First-principles data

At the HSE06 level, Fe2CoNiPd4P4 [No. 121] shows an atomic volume of 12.3 Å^3/atom.